We ran r2SCAN+rVV10 on the reaction O-H* + HfCl4 → O-HfCl3* + HCl at a full inhibitor layer of acetylacetone (enol) (bound by Hacac + OH* → C5H7O2* + H2O; 3.3 per nm²) on a-HfO$_2$ slab with 6.7 surface OH per nm² (A = 1.19 nm² per cell) (remark: one patch of a glass that a learned potential made) and found that its Bader net atomic charge of the reacting Hf at the saddle point is 2.57 e and its Bader net atomic charge of the reacting Cl at the saddle point is -0.73 e. We ran r2SCAN+rVV10 on the reaction HfCp(NMe2)3 → Hf(C5H5)(NMe2)2* + NMe2* (HfCp(NMe2)3 = (cyclopentadienyl)tris(dimethylamido)hafnium) at a full inhibitor layer of acetylacetone (enol) (bound by Hacac → C5H7O2* + ½ H2; 2.7 per nm²), less one molecule per cell, on bare Cu(111) (1.48 nm² cell) (remark: an unconfirmed saddle; the inhibitors move aside, over an unknown barrier) and found that its Bader net atomic charge of the reacting Hf at the saddle point is 2.23 e and its Bader net atomic charge of the reacting N at the saddle point is -1.13 e.